First-principles data

We ran PET-OMAD-S (machine-learned potential) on a 2D slab of SnGe3O4 (remark: doubtful: it relaxed to a cell whose proportions differ from the given one's by over 8%) and found that its energy of mixing from SnO and GeO as such sheets is -0.759 meV/atom.
We ran r2SCAN on a sheet of SnGeO2 (remark: doubtful: the cell and its end members may not have kept one structure) and found that its energy of mixing from SnO and GeO as such sheets is -10.22 meV/atom.